DFT results

* Ca4Ga2Al (R-3m): r²SCAN mean density of states in a window of roughly ±0.2 eV centred on EF 0.467 states/eV per atom